First-principles data

Formula	Space group	System	Theory	Remark	Result
ScIn(BO3)2	No. 148	O-site vacancy, under the most favorable growth conditions for the defect	r2SCAN with HSE06 band edges	-	E_f(q = +2, EF = E_VBM) -3.20 eV; E_f(q = +1, EF = E_VBM) -0.01 eV; E_f(q = 0, EF = E_VBM) 2.75 eV; E_f(q = -1, EF = E_VBM) 8.04 eV; E_f(q = -2, EF = E_VBM) 13.47 eV
YSbS3	No. 11	Sb self-interstitial, under the most favorable growth conditions for the defect	r2SCAN+rVV10 with HSE06 band edges	further charges may be stable	E_f(q = +3, EF = E_VBM) -0.31 eV; E_f(q = +2, EF = E_VBM) 1.06 eV; E_f(q = +1, EF = E_VBM) 0.98 eV